Compound; System; Theory; Remark; ΔΔE_TS (covered − clean, each vs. gas phase) [eV]
reaction Mo(C6H6)2* + O* → Mo(C6H6)* + cyclo[CH(O)CHCHCHCHCH]* on Mo(110) precovered with 9.1 O per nm²; surface cell area 1.75 nm²; rev-vdW-DF2; "this method missed its lab check on clean surfaces' barriers; the barrier may be far too high, as the path may not begin at the reactant's lowest pose; a lower path, on which other bonds change too, may exist; the clean surface's value is doubtful; DFT didn't follow the whole path; the clean surface's cell may differ in width; it binds differently on the clean surface"; 1.02
HCOOH* → COOH* + H* on EtCp-precovered Ru(0001) (1.9 EtCp/nm²); surface cell area 1.59 nm²; RPBE//rev-vdW-DF2; the clean surface's cell may differ in width; 0.56
HCOOH(ads) → COOH(ads) + H(ads) on Rh(111) at a Cl precoverage of 6.0 nm⁻²; surface cell area 1.01 nm²; RPBE//rev-vdW-DF2; the clean surface's value is doubtful; 0.27
the reaction H2* → 2 H* on Ir(111) precovered with 1.2 (EtCp) per nm²; 1.61 nm² cell; rev-vdW-DF2; "this method missed its lab check on clean surfaces' barriers; the saddle is mainly another motion than the bond's breaking; the clean surface's cell may differ in width; the clean surface's value is doubtful"; 0.04
the reaction TiI4* → TiI3* + I* on Si-terminated C54-TiSi2(111) precovered with 17.6 Ti per nm²; 1.36 nm² cell; rev-vdW-DF2; "this method missed its lab check on clean surfaces' barriers; the clean surface's value is doubtful"; -4.81
the reaction Cu(dmap)2* → Cu(dmap)* + dmap* on Al-terminated θ-CuAl2(001) precovered with 5.5 CH3 per nm²; 1.83 nm² cell, dmap: 1-dimethylamino-2-propoxide; r2SCAN+rVV10//rev-vdW-DF2; "the same calculation in rev-vdW-DF2 missed its lab check on clean surfaces' barriers; the surface itself rearranges; the layer rearranges into a higher form than its reference, and a lower one may exist; it binds differently on the clean surface"; 1.08
SiHCl3* → SiHCl2* + Cl* on Si-precovered Ni/Si-terminated NiSi(111) (2.6 Si/nm²); surface cell area 1.16 nm²; r2SCAN+rVV10//rev-vdW-DF2; "the same calculation in rev-vdW-DF2 missed its lab check on clean surfaces' barriers; the clean surface was searched harder than the layer"; 0.58